First-principles data

At the HSE06 on r2SCAN geometries level, an In atom (bonded to 5 O; 3.60 Å from the defect) at an O vacancy holding one H (charge +1; as H on metal; the missing O was bonded to 2 Ga and 1 Zn; nearest metals Zn at 2.0 Å, Ga at 2.5 Å, Ga at 3.3 Å, In at 3.6 Å and In at 3.7 Å) in InGaZnO4 in a low-density amorphous state at 4.75 g/cm³ (remark: such values missed their lab check, which had only other elements; a learned potential made the glass; includes a lasting rearrangement of the glass) shows a quadrupole coupling constant C_Q of ¹¹⁵In of 92 MHz.